[rev-vdW-DF2] formation of ScCl₂* and Cl* from ScCl₃* on the Al/Sc-terminated Al₃Sc(111) slab with H preadsorbed at an areal density of 10.3 nm⁻², cell cross-section 1.16 nm^2 (remark: the barrier may be far too high, as the path may not begin at the reactant's lowest pose; the layer rearranges into a higher form than its reference, and a lower one may exist): transition-state Sc–Cl bond length for the bond being broken = 3.34 Å, magnitude of the TS imaginary frequency with the slab atoms held fixed = 27 1/cm, net charge on the adsorbate at the saddle point (Bader partitioning) = -0.67 e, ZPE correction to E_a,fwd = -0.02 eV